Q: What does r2SCAN+rVV10 give for Sr₂₄RuSi₈O₇ in P1̄?
A: The formation energy is -1.26 eV/atom.

Task: estimate the DFT-r2SCAN result for K₂Y₄(CN₂)₇ in C2/m.
Answer: formation energy -0.86 eV/atom

Q: What does r2SCANh give for MgAu₂Cl₄ in P2/m?
A: The formation energy is -1.05 eV/atom.

Task: estimate the DFT-r2SCAN result for Ag₃CuRh₂O₆ in C2/m.
Answer: formation energy -0.67 eV/atom